Calculated properties

- As2 Ni2 Zr1 (P-3m1): hybrid DFT (HSE06) density of states within about 0.2 eV of the Fermi level 0.391 states/eV per atom
- Cu1 Ga2 Pd4 Y1 (P4/mmm): r²SCAN+SOC density of states within about 0.2 eV of the Fermi level 0.494 states/eV per atom
- Hf1 In6 Sc4 Ti1 (I4/mmm): PBEsol+DMFT largest lasting moment of a d shell in the paramagnet 0.495 μB, largest instantaneous moment of a d shell 1.683 μB, mass enhancement of the quasiparticles 1.081
- Mg6RuIn2 (P-62m): DFT (PBEsol) (remark: without LO-TO splitting) top optical phonon 267 cm⁻¹
- In1 Ni1 (P6_3/mmc): PBEsol+DMFT calculated band gap 0.0 eV
- Si3 Te4 (R-3m): rVV10 lattice constant a 3.990 Å, lattice constant c 41.21 Å, density 5.215 g/cm³, mean distance to the nearest neighbour 2.798 Å
- Hf2 Ru1 Zn1 (P4/mmm): hybrid DFT (HSE06) density of states within about 0.4 eV of the Fermi level 0.237 states/eV per atom
- Zr2N2Se (P63/mmc): PET-OMAD-S+D3(BJ) (machine-learned potential) volume 15 Å³ per atom